When CaNiSi₂ in R-3m is calculated with DFT (r2SCAN), the reflectance (λ = 450 nm) is 35 %, the reflectance (λ = 550 nm) is 37 %, the reflectance (λ = 633 nm) is 39 % and the reflectance (λ = 650 nm) is 40 %.
We ran DFT (r2SCAN) on Sc2CoIn8 in P4/mmm and found that its reflectance (λ = 450 nm) is 59 %, its reflectance (λ = 550 nm) is 64 %, its reflectance (λ = 633 nm) is 65 % and its reflectance (λ = 650 nm) is 65 %.
We ran DFT (r2SCAN) on Sc₂VRu₅Si₂ in P4/mbm and found that its reflectance (λ = 450 nm) is 55 %, its reflectance (λ = 550 nm) is 55 %, its reflectance (λ = 633 nm) is 56 % and its reflectance (λ = 650 nm) is 56 %.
When Ti₃O in Cmmm is calculated with DFT (r2SCAN), the reflectance (λ = 450 nm) is 55 %, the reflectance (λ = 550 nm) is 58 %, the reflectance (λ = 633 nm) is 57 % and the reflectance (λ = 650 nm) is 58 %.